Simulation summary

Calculations on CH₃NC(CH₃)O* → CH₃C(O)NCH₂* + H* on Ru(10-15) with rev-vdW-DF2 (remark: not checked against measurements) yield a reaction energy with each species adsorbed separately of -0.02 eV.

With r²SCAN+rVV10, we obtain for the reaction Hhfac → hfac* + H* (by O-H scission; Hhfac = hexafluoroacetylacetone (enol)) on bare Mo(110) (1.12 nm² cell) (remark: not checked against measurements) an energy of the adsorbed products relative to the separated reactants, with surface annealing of -5.06 eV.

Calculations on the reaction Ru(tmm)(CO)3 → Ru(tmm)(CO)2* + CO (Ru(tmm)(CO)3 = tricarbonyl(trimethylenemethane)ruthenium) at a full inhibitor layer of HCOOH (bound by HCOOH + OH* → CHO2* + H2O; 1.4 per nm²), less one molecule per cell, on methylated amorphous SiO2 (a model of SiOCH), with 2.8 Si-CH3 and 1.4 OH per nm² (1.45 nm² cell) with optB88-vdW//r²SCAN+rVV10 (remark: not checked against measurements; one patch of a glass that a learned potential made; the slab may have a lower form) yield an energy change of reaction from isolated reactants to adsorbed products of 0.70 eV and a reaction energy between isolated reactants and isolated products of 1.02 eV.

With RPBE//rev-vdW-DF2, we obtain for the elementary step CH₂C* → CHC* + H* on I-covered Ir(111) with 3.9 preadsorbed I atoms per nm² (1.03 nm² cell) (remark: not checked against measurements) a reaction energy with each species adsorbed separately of 1.01 eV.

Calculations on CH₃C(CH)CH₃* → CH₃C(C)CH₃* + H* on W(110) with r²SCAN+rVV10//rev-vdW-DF2 (remark: not checked against measurements) yield a reaction energy with each species adsorbed separately of -0.62 eV.

Calculations on the reaction Rh(hfac)* → Rh(CF3C(O)CC(CF3)O)* + H* on Rh(211) (hfac: hexafluoroacetylacetonate) with r²SCAN+rVV10//rev-vdW-DF2 (remark: this method puts whole depositions too far uphill; the slab's lower magnetic state isn't used) yield a reaction energy with each species adsorbed separately of 0.08 eV.

With r²SCAN+rVV10, we obtain for the reaction Mo(PhEt)2 → C16H19Mo* + H* (by C-H scission; Mo(PhEt)2 = bis(ethylbenzene)molybdenum) on clean Pt(111) (1.07 nm² cell) (remark: not checked against measurements; a structure isn't fully relaxed; its electronic state is in doubt) an energy of the adsorbed products relative to the separated reactants, with surface annealing of -3.74 eV.